an O vacancy with 2 N in place of 2 O beside it near the interface of amorphous SiO2 on amorphous InGaZnO4, 1.6 Å into the amorphous SiO2 from interface 1 / HISS (remark: one site in one model; includes a wider rearrangement of the stack; an unsure charge correction; the same calculation in HSE06 missed its lab check) / E$_{t}$ − E$_{v}$ (+6/+4), a-InGaZnO$_{4}$ 0.96 eV / E$_{t}$ − E$_{v}$ (+4/+3), a-InGaZnO$_{4}$ 1.64 eV
N_O with added H near the a-Al$_{2}$O$_{3}$/a-InGaZnO$_{4}$ interface, 2.5 Å from interface 1 on the amorphous InGaZnO$_{4}$ side / r²SCAN (remark: one site in one model; a metastable level in HSE06; the glass itself may hold the carrier; the passivant doesn't stay bonded at the defect; includes a wider rearrangement of the stack; an unsure charge correction; the same calculation in HSE06 missed its lab check) / E$_{t}$ − E$_{v}$ (+6/+5), a-InGaZnO$_{4}$ 1.11 eV